Calculated properties

TaCoIrAl (space group F-43m, no. 216) by r2SCAN => Ta 5d orbital occupancy per atom 4.0, band center ε_5d − E_VBM of occupied Ta states -3.58 eV, Co 3d orbital occupancy per atom 7.8, band center ε_3d − E_VBM of occupied Co states -2.60 eV, Ir 5d orbital occupancy per atom 8.0, band center ε_5d − E_VBM of occupied Ir states -4.05 eV